With r2SCAN, we obtain for the (109) surface of Ta4W2Mo3 (I4/mmm) a vacuum work function of 4.73 eV.
With r2SCAN, we obtain for the (010) surface of TaPt2 (Cmcm) a vacuum work function of 4.98 eV.
With r2SCAN, we obtain for the (211) surface of FeGa4 (Im-3m) a vacuum work function of 4.35 eV.
With r2SCAN+rVV10, we obtain for the (110) surface of A15 Nb3Te a vacuum work function of 3.98 eV.